Simulation summary

Crystal & Space group & System & experiment & Functional & Remark & ε(0) \\
\hline
coesite (silica) & - & (100)-plane biaxial strain: -1.2% & unstrained SiO2 (amorphous, quartz glass): static permittivity 3.8 & PBEsol & - & 5.4 \\
2H-silicon carbide & - & strained +4.5% in shear between [1-100] and [11-20] & unstrained SiC (hexagonal (α), P63mc): static permittivity 10 & r2SCAN+D4 & - & 10.0 \\
In2 S1 Se2 & I4$_1$md, #109 & - & - & r2SCAN & - & 7.8 \\
Lu1 O3 Sc1 & P-6m2, #187 & - & - & r2SCAN+D3(BJ) & - & 11.5 \\
ordered Rb$_{0.5}$Li$_{0.5}$Cl & P4/nmm, #129 & +0.8% strain applied along the [001] axis & - & r2SCAN & - & 6.9 \\
Be1 Li1 O4 V1 & I-4, #82 & - & - & r2SCAN+D3(BJ) & - & 7.2 \\
B2 Cd1 O6 Pb1 & R-3, #148 & (10-10)-plane biaxial strain: -1.2% & - & r2SCAN & - & 11.2 \\
Be2 N3 Sb1 & Cmc2$_1$, #36 & - & - & PBEsol & - & 11.9 \\
ordered SnSe$_{1.5}$S$_{0.5}$ & C2, #5 & - & - & PBEsol & doubtful & 13.8 \\
B2 barium telluride & - & (001) plane strained biaxially by -1.5%, remaining dimensions unchanged & - & PBEsol & doubtful & 27.3 \\
Na3AuS2 & R-3c & - & - & PBEsol & - & 8.0 \\
C3 F1 La2 Li1 O9 & P-6m2, #187 & - & - & r2SCAN & - & 21.4 \\
Ba2 O6 Pb1 Sn3 & P1, #1 & - & - & r2SCAN & - & 13.3 \\
SrYAgTe3 & Cmcm & on the lattice of BaYAgTe3 & - & r2SCAN & - & 19.7 \\
SnO$_2$ (tin dioxide) & Ibam, #72 & - & SnO2 (P42/mnm): static permittivity 9 (ceramic) & r2SCAN+D3(BJ)-ATM & - & 9.1 \\
Al1 B1 O4 Zn1 & I-4, #82 & (001)-plane biaxial strain: +1.6% & - & r2SCAN & - & 7.0 \\
ordered MgSn$_{0.5}$Si$_{0.5}$N$_2$ & I-42m, #121 & -4.5% strain applied along the [100] axis & - & PBEsol & - & 9.6 \\
Hf1 Lu2 O5 & C2/c, #15 & - & - & PBEsol & - & 18.1 \\
CsKPdCl4 & Pmmm & +3% biaxial strain in the (001) plane, other dimensions held & - & r2SCAN & - & 5.2 \\
K$_2$SO$_3$ (potassium sulfite) & P-3m1, #164 & - & - & PBEsol & - & 8.4 \\
La4 O2 S3 Te1 & Cm, #8 & - & - & PBEsol & doubtful & 24.2 \\
Br2 Cl1 Rb3 & P-3m1, #164 & 0.5 GPa & - & LDA & - & 4.7 \\
CsNaSeF6 & P312 & - & - & PBEsol & - & 8.1 \\
RbK4AuBi2 & R-3m & - & - & PBEsol & doubtful & 16.6 \\